Computed values

* MoH2(EtCp)2 adsorbed on Mo(110) precovered with 9.1 CO per nm², 1.75 nm² cell: rev-vdW-DF2 (remark: this method missed its lab check on clean surfaces; an adsorbate's ring lies on the surface, and has nearly left its metal; an adsorbed state may be short-lived; it may split as it lands) shift in adsorption energy vs. the clean surface (positive if weaker) 1.58 eV